Simulation summary

MgPd7As2 (space group I4/mmm); r2SCAN; Pd–As nearest-neighbor distance: 2.46 Å; Mg–Pd nearest-neighbor distance: 2.81 Å; distance between nearest palladium atoms: 2.81 Å
Cs3Eu(AsO4)2 (space group P2_1/m, #11); r2SCAN; As–O nearest-neighbor distance: 1.66 Å; Eu–O nearest-neighbor distance: 2.30 Å; Cs–O nearest-neighbor distance: 2.89 Å
HfTi2CuN (space group P4/mmm); r2SCAN; Ti–N nearest-neighbor distance: 2.03 Å; Hf–N nearest-neighbor distance: 2.18 Å; Hf–Cu nearest-neighbor distance: 2.87 Å
La6Ti2O5S8 (space group P2_1/m, #11); r2SCAN; Ti–O nearest-neighbor distance: 1.83 Å; Ti–S nearest-neighbor distance: 2.31 Å; La–O nearest-neighbor distance: 2.44 Å; La–S nearest-neighbor distance: 2.78 Å
TiF4 (titanium(IV) fluoride) (space group P-1, #2); r2SCAN+rVV10; Ti–F nearest-neighbor distance: 1.74 Å
Hf6Zn5Al (space group Immm, #71); r2SCAN; Hf–Zn nearest-neighbor distance: 2.83 Å; Hf–Al nearest-neighbor distance: 2.87 Å
HfMoCr (space group Imma, #74); r2SCAN; distance between nearest chromium atoms: 2.58 Å; distance between nearest molybdenum atoms: 2.59 Å; Hf–Mo nearest-neighbor distance: 3.04 Å
LiY5Mo2O12 (space group Cm); r2SCAN+U; Li–O nearest-neighbor distance: 1.84 Å; Mo–O nearest-neighbor distance: 1.97 Å; Y–O nearest-neighbor distance: 2.20 Å
FeIrAs6 (space group C2/m, #12); r2SCAN; Fe–As nearest-neighbor distance: 2.37 Å; Ir–As nearest-neighbor distance: 2.43 Å
RbRhAs (space group P4/nmm, #129); r2SCAN+rVV10; Rh–As nearest-neighbor distance: 2.43 Å; Rb–As nearest-neighbor distance: 3.44 Å
C30H36N2O2 (space group P-1, #2); r2SCAN+rVV10; H–N nearest-neighbor distance: 1.02 Å; C–H nearest-neighbor distance: 1.08 Å; C–O nearest-neighbor distance: 1.24 Å; distance between nearest carbon atoms: 1.38 Å
Mg2Pd5Pt4 (space group P-1, #2); r2SCAN; Mg–Pd nearest-neighbor distance: 2.70 Å; distance between nearest palladium atoms: 2.73 Å; Pd–Pt nearest-neighbor distance: 2.73 Å; distance between nearest platinum atoms: 2.73 Å
TlAg2MoCl8 (space group P-1, #2); r2SCAN+U+rVV10; Mo–Cl nearest-neighbor distance: 2.46 Å; Tl–Cl nearest-neighbor distance: 2.51 Å; Ag–Cl nearest-neighbor distance: 2.70 Å
K3Na3PuI8 (space group R-3m, #166); r2SCAN+U; Na–I nearest-neighbor distance: 3.27 Å; Pu–I nearest-neighbor distance: 3.27 Å; K–I nearest-neighbor distance: 3.51 Å
BaTbMn2O6 (space group P2_1/c, #14); r2SCAN+U; Mn–O nearest-neighbor distance: 1.91 Å; Tb–O nearest-neighbor distance: 2.37 Å; Ba–O nearest-neighbor distance: 2.60 Å
HfPtSi (space group Pnma, #62); r2SCAN; Pt–Si nearest-neighbor distance: 2.47 Å; Hf–Si nearest-neighbor distance: 2.73 Å
Rb2U3HfO12 (space group R-3m, #166); r2SCAN; U–O nearest-neighbor distance: 2.00 Å; Hf–O nearest-neighbor distance: 2.07 Å; Rb–O nearest-neighbor distance: 3.40 Å
C38H38O2 (space group P-1); r2SCAN+rVV10; C–H nearest-neighbor distance: 1.08 Å; distance between nearest carbon atoms: 1.35 Å; C–O nearest-neighbor distance: 1.36 Å
Ti3Mn2Ga6 (space group Pmmn, #59); r2SCAN; Mn–Ga nearest-neighbor distance: 2.53 Å; distance between nearest gallium atoms: 2.55 Å; Ti–Ga nearest-neighbor distance: 2.60 Å
NiPt6Cu2 (space group Fmmm); r2SCAN; Ni–Pt nearest-neighbor distance: 2.62 Å; Pt–Cu nearest-neighbor distance: 2.62 Å
AgAsO3 (space group C2/m, #12); r2SCAN; As–O nearest-neighbor distance: 1.83 Å; Ag–O nearest-neighbor distance: 2.31 Å
C18H12ClCu2N4O2 (space group Ama2, #40); r2SCAN+rVV10; C–H nearest-neighbor distance: 1.08 Å; C–O nearest-neighbor distance: 1.28 Å; C–N nearest-neighbor distance: 1.33 Å; Cu–N nearest-neighbor distance: 1.88 Å; H–Cl nearest-neighbor distance: 2.46 Å
SrTiSi3O9 (space group P-6c2); r2SCAN; Si–O nearest-neighbor distance: 1.61 Å; Ti–O nearest-neighbor distance: 1.95 Å; Sr–O nearest-neighbor distance: 2.65 Å
C13H9N3O4Se (space group P-1); r2SCAN+rVV10; H–O nearest-neighbor distance: 1.02 Å; C–H nearest-neighbor distance: 1.08 Å; C–O nearest-neighbor distance: 1.22 Å; O–N nearest-neighbor distance: 1.23 Å; C–N nearest-neighbor distance: 1.33 Å; distance between nearest carbon atoms: 1.37 Å
Y2Zn2Al (space group P4/mbm, #127); r2SCAN; distance between nearest zinc atoms: 2.50 Å; Zn–Al nearest-neighbor distance: 2.74 Å; Y–Zn nearest-neighbor distance: 2.96 Å
HfTiIr2As2 (space group Pm, #6); r2SCAN; Ir–As nearest-neighbor distance: 2.53 Å; Ti–Ir nearest-neighbor distance: 2.53 Å; Hf–Ir nearest-neighbor distance: 2.61 Å
TiAgZn2 (space group P4/mmm); r2SCAN; Ag–Zn nearest-neighbor distance: 2.77 Å; Ti–Zn nearest-neighbor distance: 2.78 Å
BaAu5Sn2 (space group Immm, #71); r2SCAN; Au–Sn nearest-neighbor distance: 2.69 Å; Ba–Au nearest-neighbor distance: 3.55 Å
Lu3Ru2Cu (space group P4/mmm, #123); r2SCAN; Lu–Ru nearest-neighbor distance: 2.82 Å; Lu–Cu nearest-neighbor distance: 2.93 Å
W2Ir3Ga (space group P4/mmm); r2SCAN; Ir–Ga nearest-neighbor distance: 2.64 Å; W–Ir nearest-neighbor distance: 2.73 Å
La2Pd4InAs3 (space group P-4m2, #115); r2SCAN; Pd–As nearest-neighbor distance: 2.45 Å; Pd–In nearest-neighbor distance: 2.68 Å; La–As nearest-neighbor distance: 3.23 Å
CaMgRh (space group P-62m, #189); r2SCAN; Mg–Rh nearest-neighbor distance: 2.75 Å; Ca–Rh nearest-neighbor distance: 2.98 Å